Calculated properties

Calculations on HfMo2 (P63/mmc) (structure optimized with r2SCAN) with HSE06 + Boltzmann transport with a constant mean free path (remark: the same calculation in r2SCAN missed its lab check) yield an ordinary Hall coefficient R0 at 295 K in a weak field parallel to a (negative for electron-like carriers) of -3.71 ×10⁻¹⁰ m³/C, a low-field ordinary Hall coefficient RH at 295 K for B ∥ c of 5.75 ×10⁻¹⁰ m³/C and an ordinary Hall coefficient R0 in the weak-field limit at 295 K, averaged over directions (negative for electron-like carriers) of -0.556 ×10⁻¹⁰ m³/C.

Calculations on Hf3Ni7 (P-1) (r2SCAN structure, axes a < b < c) with r²SCAN + Boltzmann transport with a constant relaxation time (remark: this method missed its lab check on Hall coefficients for a constant mean free path) yield an ordinary Hall coefficient R0 in the weak-field limit at 295 K, averaged over directions (negative for electron-like carriers) of 3.95 ×10⁻¹⁰ m³/C.

With RPBE + Boltzmann transport with electron-phonon scattering, we obtain for YAg (Pm-3m) (remark: the same calculation in r2SCAN missed its lab check on Hall coefficients for a constant mean free path) an ordinary Hall effect (OHE) coefficient at 295 K (weak field, negative for electrons) of 1.83 ×10⁻¹⁰ m³/C and a phonon-limited μH(295 K) of 11 cm²/Vs.

Calculations on MgZn2-type HfAl2 (structure optimized with r2SCAN) with LAK + Boltzmann transport with a constant mean free path (remark: the same calculation in r2SCAN missed its lab check; a component's sign depends on the scattering that is assumed) yield an ordinary Hall coefficient R0 at 295 K in a weak field parallel to a (negative for electron-like carriers) of 5.11 ×10⁻¹⁰ m³/C, a low-field ordinary Hall coefficient RH at 295 K for B ∥ c of 0.039 ×10⁻¹⁰ m³/C and an ordinary Hall coefficient R0 in the weak-field limit at 295 K, averaged over directions (negative for electron-like carriers) of 3.42 ×10⁻¹⁰ m³/C.

Calculations on Zr4NiP (P4/mcc) (r2SCAN structure) with r²SCAN with spin–orbit coupling + Boltzmann transport with a constant relaxation time (remark: the same calculation in r2SCAN missed its lab check on Hall coefficients for a constant mean free path) yield an ordinary Hall coefficient R0 at 295 K in a weak field parallel to a (negative for electron-like carriers) of 2.92 ×10⁻¹⁰ m³/C, a low-field ordinary Hall coefficient RH at 295 K for B ∥ c of -3.60 ×10⁻¹⁰ m³/C and an ordinary Hall coefficient R0 in the weak-field limit at 295 K, averaged over directions (negative for electron-like carriers) of 0.743 ×10⁻¹⁰ m³/C.

With LAK + Boltzmann transport with a constant mean free path, we obtain for Sc3RhC4 (C2/m) (at the r2SCAN equilibrium geometry, lattice constants ordered c < a < b) (remark: the same calculation in r2SCAN missed its lab check; so anisotropic that a polycrystal's value can lie far from the mean) an ordinary Hall coefficient R0 in the weak-field limit at 295 K, averaged over directions (negative for electron-like carriers) of 11.5 ×10⁻¹⁰ m³/C.

Calculations on SrPd2As2 (I4/mmm) (r2SCAN structure) with r²SCAN with spin–orbit coupling + Boltzmann transport with a constant mean free path (remark: the same calculation in r2SCAN missed its lab check; a component's sign depends on the scattering that is assumed) yield an ordinary Hall coefficient R0 at 295 K in a weak field parallel to a (negative for electron-like carriers) of -0.064 ×10⁻¹⁰ m³/C, a low-field ordinary Hall coefficient RH at 295 K for B ∥ c of -0.845 ×10⁻¹⁰ m³/C and an ordinary Hall coefficient R0 in the weak-field limit at 295 K, averaged over directions (negative for electron-like carriers) of -0.324 ×10⁻¹⁰ m³/C.

With r²SCAN + Boltzmann transport with a constant relaxation time, we obtain for Sc4NCl6 (Pbam) (at the r2SCAN equilibrium geometry, lattice constants ordered c < a < b) (remark: this method missed its lab check on Hall coefficients for a constant mean free path; so anisotropic that a polycrystal's value can lie far from the mean; numerically unsure, as it hardly conducts in one direction) an ordinary Hall coefficient R0 at 295 K in a weak field parallel to a (negative for electron-like carriers) of -32.1 ×10⁻¹⁰ m³/C, an ordinary RH at 295 K (H ∥ b, low-field limit, negative if electron-like) of -32.0 ×10⁻¹⁰ m³/C, a low-field ordinary Hall coefficient RH at 295 K for B ∥ c of 91.0 ×10⁻¹⁰ m³/C and an ordinary Hall coefficient R0 in the weak-field limit at 295 K, averaged over directions (negative for electron-like carriers) of 8.96 ×10⁻¹⁰ m³/C.

Calculations on Y2Ir3Si5 (Ibam) (at the r2SCAN equilibrium geometry, lattice constants ordered c < a < b) with HSE06 + Boltzmann transport with a constant mean free path (remark: the same calculation in r2SCAN missed its lab check) yield an ordinary Hall coefficient R0 at 295 K in a weak field parallel to a (negative for electron-like carriers) of 4.52 ×10⁻¹⁰ m³/C, an ordinary RH at 295 K (H ∥ b, low-field limit, negative if electron-like) of -3.26 ×10⁻¹⁰ m³/C, a low-field ordinary Hall coefficient RH at 295 K for B ∥ c of 5.80 ×10⁻¹⁰ m³/C and an ordinary Hall coefficient R0 in the weak-field limit at 295 K, averaged over directions (negative for electron-like carriers) of 2.35 ×10⁻¹⁰ m³/C.

Calculations on LuNiP (P63/mmc) (structure optimized with r2SCAN) with PBEsol + Boltzmann transport with a constant mean free path (remark: the same calculation in r2SCAN missed its lab check) yield an ordinary Hall coefficient R0 at 295 K in a weak field parallel to a (negative for electron-like carriers) of -2.11 ×10⁻¹⁰ m³/C, a low-field ordinary Hall coefficient RH at 295 K for B ∥ c of 7.99 ×10⁻¹⁰ m³/C and an ordinary Hall coefficient R0 in the weak-field limit at 295 K, averaged over directions (negative for electron-like carriers) of 1.26 ×10⁻¹⁰ m³/C.

Calculations on Sc3P (Pnma) (at the r2SCAN equilibrium geometry, lattice constants ordered c < a < b) with PBEsol + Boltzmann transport with a constant mean free path (remark: the same calculation in r2SCAN missed its lab check; the mean Hall coefficient's sign depends on the scattering that is assumed) yield an ordinary Hall coefficient R0 at 295 K in a weak field parallel to a (negative for electron-like carriers) of -1.07 ×10⁻¹⁰ m³/C, an ordinary RH at 295 K (H ∥ b, low-field limit, negative if electron-like) of -16.5 ×10⁻¹⁰ m³/C, a low-field ordinary Hall coefficient RH at 295 K for B ∥ c of 12.4 ×10⁻¹⁰ m³/C and an ordinary Hall coefficient R0 in the weak-field limit at 295 K, averaged over directions (negative for electron-like carriers) of -1.72 ×10⁻¹⁰ m³/C.

Calculations on ZrCuSn (Pnma) (r²SCAN geometry, b < a < c setting) with HSE06 + Boltzmann transport with a constant relaxation time (remark: the same calculation in r2SCAN missed its lab check on Hall coefficients for a constant mean free path; so anisotropic that a polycrystal's value can lie far from the mean) yield an ordinary Hall coefficient R0 at 295 K in a weak field parallel to a (negative for electron-like carriers) of 17.9 ×10⁻¹⁰ m³/C, an ordinary RH at 295 K (H ∥ b, low-field limit, negative if electron-like) of 4.21 ×10⁻¹⁰ m³/C, a low-field ordinary Hall coefficient RH at 295 K for B ∥ c of -0.559 ×10⁻¹⁰ m³/C and an ordinary Hall coefficient R0 in the weak-field limit at 295 K, averaged over directions (negative for electron-like carriers) of 7.20 ×10⁻¹⁰ m³/C.

Calculations on LaNi2Ge2 (I4/mmm) (structure optimized with r2SCAN) with r²SCAN with spin–orbit coupling + Boltzmann transport with a constant mean free path (remark: the same calculation in r2SCAN missed its lab check) yield an ordinary Hall coefficient R0 at 295 K in a weak field parallel to a (negative for electron-like carriers) of 2.27 ×10⁻¹⁰ m³/C, a low-field ordinary Hall coefficient RH at 295 K for B ∥ c of -0.355 ×10⁻¹⁰ m³/C and an ordinary Hall coefficient R0 in the weak-field limit at 295 K, averaged over directions (negative for electron-like carriers) of 1.40 ×10⁻¹⁰ m³/C.

With r²SCAN + Boltzmann transport with a constant mean free path, we obtain for CrB-type HfAl (r2SCAN cell and atomic positions, with b > c > a) (remark: this method missed its lab check; so anisotropic that a polycrystal's value can lie far from the mean) an ordinary Hall coefficient R0 at 295 K in a weak field parallel to a (negative for electron-like carriers) of 12.3 ×10⁻¹⁰ m³/C, an ordinary RH at 295 K (H ∥ b, low-field limit, negative if electron-like) of 1.22 ×10⁻¹⁰ m³/C, a low-field ordinary Hall coefficient RH at 295 K for B ∥ c of 2.04 ×10⁻¹⁰ m³/C and an ordinary Hall coefficient R0 in the weak-field limit at 295 K, averaged over directions (negative for electron-like carriers) of 5.18 ×10⁻¹⁰ m³/C.

Calculations on Heusler ScNi2Sn (Fm-3m) (structure optimized with r2SCAN) with LAK + Boltzmann transport with a constant relaxation time (remark: the same calculation in r2SCAN missed its lab check on Hall coefficients for a constant mean free path) yield an ordinary Hall effect (OHE) coefficient at 295 K (weak field, negative for electrons) of 3.41 ×10⁻¹⁰ m³/C.

Calculations on BaPtCd2 (Cmcm) (r2SCAN cell and atomic positions, with b > c > a) with PBEsol + Boltzmann transport with a constant relaxation time (remark: the same calculation in r2SCAN missed its lab check on Hall coefficients for a constant mean free path; a component's sign depends on the scattering that is assumed; so anisotropic that a polycrystal's value can lie far from the mean) yield an ordinary Hall coefficient R0 at 295 K in a weak field parallel to a (negative for electron-like carriers) of 3.03 ×10⁻¹⁰ m³/C, an ordinary RH at 295 K (H ∥ b, low-field limit, negative if electron-like) of 3.50 ×10⁻¹⁰ m³/C, a low-field ordinary Hall coefficient RH at 295 K for B ∥ c of -0.593 ×10⁻¹⁰ m³/C and an ordinary Hall coefficient R0 in the weak-field limit at 295 K, averaged over directions (negative for electron-like carriers) of 1.98 ×10⁻¹⁰ m³/C.

Calculations on orthorhombic PtSi (Pnma) (r2SCAN structure, axes b < a < c) with r²SCAN + Boltzmann transport with a constant mean free path (remark: this method missed its lab check; the lattice has imaginary phonons at 295 K in one or more functionals; the mean Hall coefficient's sign depends on the scattering that is assumed; the bands' parts of the mean Hall coefficient nearly cancel, so unequal scattering could change even its sign) yield an ordinary Hall coefficient R0 at 295 K in a weak field parallel to a (negative for electron-like carriers) of 1.37 ×10⁻¹⁰ m³/C, an ordinary RH at 295 K (H ∥ b, low-field limit, negative if electron-like) of -4.18 ×10⁻¹⁰ m³/C, a low-field ordinary Hall coefficient RH at 295 K for B ∥ c of 0.551 ×10⁻¹⁰ m³/C and an ordinary Hall coefficient R0 in the weak-field limit at 295 K, averaged over directions (negative for electron-like carriers) of -0.754 ×10⁻¹⁰ m³/C.

Calculations on HfRuP (P-62m) (structure optimized with r2SCAN) with LAK + Boltzmann transport with a constant mean free path (remark: the same calculation in r2SCAN missed its lab check; a component's sign depends on the scattering that is assumed; so anisotropic that a polycrystal's value can lie far from the mean) yield an ordinary Hall coefficient R0 at 295 K in a weak field parallel to a (negative for electron-like carriers) of 0.310 ×10⁻¹⁰ m³/C, a low-field ordinary Hall coefficient RH at 295 K for B ∥ c of 19.6 ×10⁻¹⁰ m³/C and an ordinary Hall coefficient R0 in the weak-field limit at 295 K, averaged over directions (negative for electron-like carriers) of 6.74 ×10⁻¹⁰ m³/C.

With LAK + Boltzmann transport with a constant relaxation time, we obtain for C15 LaPt2 (structure optimized with r2SCAN) (remark: the same calculation in r2SCAN missed its lab check on Hall coefficients for a constant mean free path) an ordinary Hall effect (OHE) coefficient at 295 K (weak field, negative for electrons) of 13.9 ×10⁻¹⁰ m³/C.

Calculations on TlCu2S2 (I4/mmm) (structure optimized with r2SCAN) with LAK + Boltzmann transport with a constant mean free path (remark: the same calculation in r2SCAN missed its lab check; so anisotropic that a polycrystal's value can lie far from the mean) yield an ordinary Hall coefficient R0 at 295 K in a weak field parallel to a (negative for electron-like carriers) of 3.49 ×10⁻¹⁰ m³/C, a low-field ordinary Hall coefficient RH at 295 K for B ∥ c of 4.47 ×10⁻¹⁰ m³/C and an ordinary Hall coefficient R0 in the weak-field limit at 295 K, averaged over directions (negative for electron-like carriers) of 3.82 ×10⁻¹⁰ m³/C.

With r²SCAN with spin–orbit coupling + Boltzmann transport with a constant relaxation time, we obtain for SrIr2B2 (Fddd) (r2SCAN structure, axes a < b < c) (remark: the same calculation in r2SCAN missed its lab check on Hall coefficients for a constant mean free path; the mean Hall coefficient's sign depends on the scattering that is assumed; so anisotropic that a polycrystal's value can lie far from the mean) an ordinary Hall coefficient R0 at 295 K in a weak field parallel to a (negative for electron-like carriers) of 17.2 ×10⁻¹⁰ m³/C, an ordinary RH at 295 K (H ∥ b, low-field limit, negative if electron-like) of 0.716 ×10⁻¹⁰ m³/C, a low-field ordinary Hall coefficient RH at 295 K for B ∥ c of -15.9 ×10⁻¹⁰ m³/C and an ordinary Hall coefficient R0 in the weak-field limit at 295 K, averaged over directions (negative for electron-like carriers) of 0.684 ×10⁻¹⁰ m³/C.

Calculations on LuCuAs2 (P4/nmm) (structure optimized with r2SCAN) with r²SCAN with spin–orbit coupling + Boltzmann transport with a constant mean free path (remark: the same calculation in r2SCAN missed its lab check; the mean Hall coefficient's sign depends on the scattering that is assumed; so anisotropic that a polycrystal's value can lie far from the mean) yield an ordinary Hall coefficient R0 at 295 K in a weak field parallel to a (negative for electron-like carriers) of -1.17 ×10⁻¹⁰ m³/C, a low-field ordinary Hall coefficient RH at 295 K for B ∥ c of 2.26 ×10⁻¹⁰ m³/C and an ordinary Hall coefficient R0 in the weak-field limit at 295 K, averaged over directions (negative for electron-like carriers) of -0.027 ×10⁻¹⁰ m³/C.

With LAK + Boltzmann transport with a constant mean free path, we obtain for La3Pd4Si4 (Immm) (relaxed using the r2SCAN functional, a the shortest axis and c the longest) (remark: the same calculation in r2SCAN missed its lab check; so anisotropic that a polycrystal's value can lie far from the mean) an ordinary Hall coefficient R0 at 295 K in a weak field parallel to a (negative for electron-like carriers) of 4.72 ×10⁻¹⁰ m³/C, an ordinary RH at 295 K (H ∥ b, low-field limit, negative if electron-like) of 1.21 ×10⁻¹⁰ m³/C, a low-field ordinary Hall coefficient RH at 295 K for B ∥ c of -0.275 ×10⁻¹⁰ m³/C and an ordinary Hall coefficient R0 in the weak-field limit at 295 K, averaged over directions (negative for electron-like carriers) of 1.89 ×10⁻¹⁰ m³/C.

With r²SCAN with spin–orbit coupling + Boltzmann transport with a constant mean free path, we obtain for NbTe4 (niobium tetratelluride) (P4/mcc) (structure optimized with r2SCAN) (remark: the same calculation in r2SCAN missed its lab check; without dispersion, so weakly bound layers or chains may lie too far apart; so anisotropic that a polycrystal's value can lie far from the mean) an ordinary Hall coefficient R0 at 295 K in a weak field parallel to a (negative for electron-like carriers) of -7.37 ×10⁻¹⁰ m³/C, a low-field ordinary Hall coefficient RH at 295 K for B ∥ c of -37.2 ×10⁻¹⁰ m³/C and an ordinary Hall coefficient R0 in the weak-field limit at 295 K, averaged over directions (negative for electron-like carriers) of -17.3 ×10⁻¹⁰ m³/C.